Calculated properties

We ran r2SCAN meta-GGA on Lu2GeO5 in #15 (evaluated at temperature T = 600 K) and found that its cutoff frequency for 50% of the phonon heat transport is 45 cm⁻¹ and its cutoff frequency for 90% of the phonon heat transport is 232 cm⁻¹.
When BaAl2As2 in #14 is calculated with r²SCAN + spin-orbit coupling (remark: The undoped crystal's own electrons and holes change the coefficient by 10 μV/K or more up to 10¹⁸ per cm³ at 900 K, and the second set's often at heavier doping and lower temperature too. Those values hang on the gap, and on giving electrons and holes the same relaxation time. r2SCAN usually makes a gap too narrow. HSE06 gives these bands a gap of 1.51 eV), the thermopower S (undoped, best-conducting direction, 600 K) is -324 uV/K, the thermopower S (undoped, best-conducting direction, 900 K) is -221 uV/K, the thermopower S at 600 K (undoped, direction of second-highest electrical conductivity) is -187 uV/K, the thermopower S at 900 K (undoped, direction of second-highest electrical conductivity) is -149 uV/K, the thermoelectric power of the undoped crystal along its least conducting principal axis at 600 K is -124 uV/K and the thermoelectric power of the undoped crystal along its least conducting principal axis at 900 K is -109 uV/K.
When cesium dihydrogen phosphite (CsH2PO3) in #14 is calculated with r2SCAN meta-GGA, the phonon cut-off frequency ν_max is 3068 cm⁻¹, the frequency of the uppermost LO branch as q → 0 is 3068 cm⁻¹, the mean phonon frequency is 714 cm⁻¹, the Debye characteristic temperature from the first moment of the phonon spectrum is 1370 K, the maximum phonon gap is 1112 cm⁻¹ and the energy of zero-point lattice vibrations is 132.8 meV/atom.
When mobile holes (h⁺) in ScSb3Te6 in #166 is calculated with r²SCAN + spin-orbit coupling (remark: The undoped crystal's own electrons and holes change the coefficient by 10 μV/K or more up to 10¹⁸ per cm³ at 600 K and up to 10¹⁹ at 900 K, and the second set's often at heavier doping and lower temperature too. Those values, of which some even have their sign reversed, hang on the gap, and on giving electrons and holes the same relaxation time. r2SCAN usually makes a gap too narrow. HSE06 gives these bands a gap of 0.87 eV), the S (300 K, doping 1e+18 cm⁻³) is 522 uV/K, the S (300 K, doping 1e+19 cm⁻³) is 329 uV/K, the S (300 K, doping 1e+20 cm⁻³) is 172 uV/K and the S (300 K, doping 1e+21 cm⁻³) is 57 uV/K.
When LaOsGe3 in #107 is calculated with PBEsol + spin-orbit coupling, the plasma frequency is 3.6 eV, the ⟨v_F²⟩^(1/2) is 0.49 ×10⁶ m/s, the density of states at the Fermi level for both spins is 0.41 per eV per atom, the electron–phonon coupling constant λ is 0.37, the λtr is 0.37 and the phonon energy at which the cumulative transport electron-phonon coupling reaches half its total is 14 meV.
We ran HSE06 + spin-orbit coupling on electrons in TaON in I41md and found that its maximum S²σ/τ at 300 K is 4.1 ×10¹⁰ W/(m K² s), its maximum S²σ/τ at 600 K is 11 ×10¹⁰ W/(m K² s) and its maximum S²σ/τ at 900 K is 19 ×10¹⁰ W/(m K² s).
When CuZnF4 in #15 is calculated with r2SCAN meta-GGA, the rms vibrational amplitude of copper along a single axis at T = 298 K is 0.100 Å, the rms vibrational amplitude of zinc along a single axis at T = 298 K is 0.097 Å and the rms vibrational amplitude of fluorine along a single axis at T = 298 K is 0.117 Å.
When electron transport in Ge2SiO6 in #15 is calculated with HSE06 + spin-orbit coupling, the S (300 K, doping 1e+18 cm⁻³) is -402 uV/K, the S (300 K, doping 1e+19 cm⁻³) is -211 uV/K and the S (300 K, doping 1e+20 cm⁻³) is -68 uV/K.
We ran r2SCAN meta-GGA on agmantinite (Ag2MnSnS4) (evaluated at temperature T = 300 K) and found that its third-order anharmonic force in classically sampled thermal configurations as a percent of the harmonic force is 23, its 100 × τ_4ph⁻¹/τ_total⁻¹ for heat-carrying modes is 28 and its percentage of κ_lat carried by phonon coherences is 12.
When Zn4MnS5 in #156 is calculated with r2SCAN meta-GGA, the phonon cut-off frequency ν_max is 346 cm⁻¹, the mean phonon frequency is 210 cm⁻¹, the Debye characteristic temperature from the first moment of the phonon spectrum is 403 K, the maximum phonon gap is 63 cm⁻¹, the energy of zero-point lattice vibrations is 39.1 meV/atom and the cV(298 K) is 0.473 J/g·K.
We ran r²SCAN + spin-orbit coupling on ScInS2 in #166 (remark: The undoped crystal's own electrons and holes change the coefficient by 10 μV/K or more up to 10¹⁸ per cm³ at 600 K and up to 10¹⁹ at 900 K, and the second set's often at heavier doping and lower temperature too. Those values hang on the gap, and on giving electrons and holes the same relaxation time. r2SCAN usually makes a gap too narrow. HSE06 gives these bands a gap of 0.82 eV) and found that its ratio of electrical conductivity to relaxation time at 300 K without doping is 2e-05 ×10¹⁸ per Ω m s, its ratio of electrical conductivity to relaxation time at 600 K without doping is 0.020 ×10¹⁸ per Ω m s and its ratio of electrical conductivity to relaxation time at 900 K without doping is 0.26 ×10¹⁸ per Ω m s.
We ran r²SCAN+rVV10 on MnGeOSe in P4/nmm (remark: has imaginary modes) and found that its most negative vibrational frequency of the lattice is -114 cm⁻¹, its phonon cut-off frequency ν_max is 928 cm⁻¹ and its frequency of the uppermost LO branch as q → 0 is 928 cm⁻¹.